Calculated properties

We ran vdW-DF2 on Sc2Ti2Ge2N (space group I4/mmm) and found that its density of states within about 0.2 eV of the Fermi level is 0.811 states/eV per atom.
When the (11-20) surface of PtAg3 (space group R-3m) (8.4 Å film) is calculated with mBEEF (remark: doubtful), the density of states within about 0.2 eV of the Fermi level is 0.390 states/eV per atom.
We ran r2SCAN meta-GGA on the (100) face of tetragonal Ru$_{2}$CoAl$_{3}$ (space group No. 129) (8.3 Å thick film) and found that its density of states within about 0.2 eV of the Fermi level is 0.762 states/eV per atom.
When rhombohedral Pd$_{2}$NiAu (space group No. 166) is calculated with PBEsol+SOC, the density of states within about 0.2 eV of the Fermi level is 1.278 states/eV per atom, the largest spin moment on one atom is 0.858 μB and the largest orbital moment on one atom, in size is 0.094 μB.